| compound | space group | case | theory | result |
|---|---|---|---|---|
| IrMg₂Ge | P6₃/mmc, no. 194 | (0001)-oriented surface | DFT (r2SCAN) | H adsorption energy (r2SCAN) -0.317 eV |
| CeRh3 | Pm-3m | (111) surface | DFT (r2SCAN) | H adsorption energy (r2SCAN) -0.89 eV; S adsorption energy (r2SCAN) -3.331 eV; difference in adsorption energies (H minus S) at the r²SCAN level 2.44 eV |
| NbFeTe₃ | P2₁/m, no. 11 | (100)-oriented surface | DFT (r2SCAN) | H adsorption energy (r2SCAN) 0.51 eV; OH adsorption energy (r2SCAN) 0.946 eV; r²SCAN adsorption energy difference ΔE_H − ΔE_OH -0.44 eV |
| FeTiP | Pnma, no. 62 | (100)-oriented surface, slab: large | DFT (r2SCAN) | H adsorption energy (r2SCAN) -1.187 eV |
| Ta₃SiC | Cmcm, no. 63 | (130)-oriented surface | DFT (r2SCAN) | H adsorption energy (r2SCAN) -0.90 eV; NH₂ adsorption energy (r2SCAN) -1.00 eV; r²SCAN adsorption energy difference ΔE_H − ΔE_NH₂ 0.09 eV |
| Pd₂₁Ge₈ | I4₁/a, no. 88 | (101)-oriented surface | DFT (r2SCAN) | H adsorption energy (r2SCAN) -0.45 eV; CO adsorption energy (r2SCAN) -1.592 eV; r²SCAN adsorption energy difference ΔE_H − ΔE_CO 1.14 eV |
| Pd₅YTe | P4/mmm, no. 123 | (001)-oriented surface | DFT (r2SCAN) | H adsorption energy (r2SCAN) -0.61 eV; CO adsorption energy (r2SCAN) -1.31 eV; r²SCAN adsorption energy difference ΔE_H − ΔE_CO 0.70 eV |
| RhNi₂Nd₂ | Cmce, no. 64 | (010)-oriented surface | DFT (r2SCAN) | H adsorption energy (r2SCAN) -0.676 eV |